Computed values

compound & space group & system & method & remark & result \\
\hline
Tl$_3$ClBr$_2$ & P$\bar{6}$m2 & Se dopant on a Br site ($\mathrm{Se_{Br}}$), 1 out of 8 & GGA-PBEsol & doubtful: the moment doesn't fit the electron count, so bands are partly filled on this k-mesh & total magnetic moment per cell 0.668 μB; max. atomic spin moment m$_s$ 0.163 μB \\
(110) TaNiSi surface & F$\bar{4}$3m & 4.0 Å slab & GGA-PBE & - & work function φ 4.4 eV \\
In$_2$SeS & Pmn2$_1$ & - & MACE-MPA-0+D3(BJ) (machine-learned potential) & - & arithmetic mean of the Voigt and Reuss shear moduli 18.06 GPa; Young's modulus (Voigt–Reuss–Hill average) 47.30 GPa; VRH Poisson's ratio 0.310; longitudinal acoustic velocity (polycrystalline average) 3.380 km s⁻¹; transverse sound velocity v$_t$ of the polycrystalline aggregate 1.775 km s⁻¹; Debye temperature from elastic constants 203.0 K \\
W$_2$S$_3$Se & P3m1 & - & r2SCAN+rVV10 & - & computed largest energy gap near the Fermi level 1.007 eV; computed occupied-unoccupied gap 1.007 eV \\